According to r2SCAN+U, the β-manganese(II) pyrovanadate(110) surface (No. 12) has a H$_{2}$O adsorption energy at a metal or metalloid cation site of -0.87 eV, a NH$_{3}$ adsorption energy at a metal or metalloid cation site of -1.02 eV and a cation-site adsorption energy of H$_{2}$O relative to that of NH$_{3}$ of 0.15 eV. At the r2SCAN+U level, the (100) surface of fayalite (iron(II) orthosilicate) shows a H$_{2}$O adsorption energy at a metal or metalloid cation site of -0.97 eV, a NH$_{3}$ adsorption energy at a metal or metalloid cation site of -1.21 eV and a cation-site adsorption energy of H$_{2}$O relative to that of NH$_{3}$ of 0.24 eV. At the r2SCAN+U level, the (100) surface of titanium vanadium oxide TiV$_{2}$O$_{4}$ (No. 227) (on: cation) (remark: with the H2O split) shows a H$_{2}$O adsorption energy at a metal or metalloid cation site of -1.60 eV and a cation-site adsorption energy of H$_{2}$O relative to that of NH$_{3}$ of -0.42 eV. According to r2SCAN meta-GGA, the (111) surface of Lu$_{2}$O$_{3}$ (lutetium sesquioxide) (No. 206) (on: cation) (remark: with the H2O split) has a H$_{2}$O adsorption energy at a metal or metalloid cation site of -2.23 eV and a cation-site adsorption energy of H$_{2}$O relative to that of NH$_{3}$ of -1.28 eV. According to r2SCAN meta-GGA, the (101) surface of SrCr2O7 (P42/nmc) has a H$_{2}$O adsorption energy at a metal or metalloid cation site of -1.05 eV, a NH$_{3}$ adsorption energy at a metal or metalloid cation site of -0.92 eV and a cation-site adsorption energy of H$_{2}$O relative to that of NH$_{3}$ of -0.13 eV. According to r2SCAN+U, the spinel cadmium iron oxide(100) surface (No. 227) (remark: with the H2O split) has a H$_{2}$O adsorption energy at a metal or metalloid cation site of -1.21 eV and a cation-site adsorption energy of H$_{2}$O relative to that of NH$_{3}$ of 0.03 eV. At the r2SCAN+U level, the (2-1-13) surface of MgMnTi2O6 (R3) shows a H$_{2}$O adsorption energy at a metal or metalloid cation site of -1.58 eV, a NH$_{3}$ adsorption energy at a metal or metalloid cation site of -1.50 eV and a cation-site adsorption energy of H$_{2}$O relative to that of NH$_{3}$ of -0.08 eV. At the r2SCAN meta-GGA level, the (021) surface of magnesium platinum oxide MgPt$_{3}$O$_{6}$ (No. 65) shows a H$_{2}$O adsorption energy at a metal or metalloid cation site of -1.15 eV.